Calculated properties

Task: estimate the r2SCAN result for Ti on Zn's site near the interface of amorphous HfO2 on amorphous InGaZn4O7 (2.0 Å into the amorphous InGaZn4O7 from interface 1) (remark: one site in one model; shallow levels aren't counted).
Answer: charge state stable throughout the band gap of amorphous InGaZn₄O₇ 2 e

Task: estimate the r2SCAN result for missing O atom with 2 F atoms added, near the boundary of amorphous Al₂O₃ on amorphous InGaZn₄O₇ (1.0 Å deep in a-InGaZn₄O₇, measured from interface 1) (remark: one site in one model; shallow levels aren't counted).
Answer: charge state stable throughout the band gap of amorphous InGaZn₄O₇ 0.00 e